{"formula": "clean, distorted cubic TaN(100) surface", "case": "surface Ta atom (bonded to 5 N, and to Cl of the adsorbate; 0.7 Å below the adsorbate-free surface's top heavy atom; one of 2 alike) beside intact adsorbed MoOCl4, coverage 0.65 per nm²", "xc": "RPBE ΔSCF on r2SCAN+rVV10 geometries", "remark": "its lab check passed, but had no case like this; the thin slab distorts; the surface is metastable, as it has a lower form; partly dissociated, with a bond stretched by over 18%; the slab is probably too thin, so it may be 0.4 eV off; its calibration, in a metal, may not carry over; at best metastable, as a reacted form is lower", "core-level Ta 4f7/2 binding energy (from the Fermi level, calibrated to one measured line) [eV]": 23.94}